{"compound": "Ti5Te6", "space_group": "C2/m", "method": "r2SCAN+D4", "total magnetic moment per atom [μ_B/atom]": 0.17}
{"compound": "GdReO4I2", "space_group": "I-4m2", "method": "r2SCAN+rVV10", "total magnetic moment per atom [μ_B/atom]": 0.00}